crystal	space group	theory	remark	result
YU2O6 (yttrium uranium oxide)	No. 44	HSE06 hybrid DFT	-	calculated minimum direct band gap 1.87 eV
CsLiCrO4 (cesium lithium chromium oxide)	No. 14	r2SCAN meta-GGA	-	calculated minimum direct band gap 3.38 eV
DyZn3P3 (dysprosium zinc phosphide)	No. 194	HSE06 hybrid DFT	4f levels left out	calculated minimum direct band gap 1.96 eV
CdS2O7	No. 14	HSE06 hybrid DFT	-	calculated minimum direct band gap 6.34 eV; calculated band gap including spin-orbit coupling 6.32 eV